At the r²SCAN+rVV10 level, La2MgCoSb [P4/mmm] shows an enthalpy of formation of -0.5 eV/atom.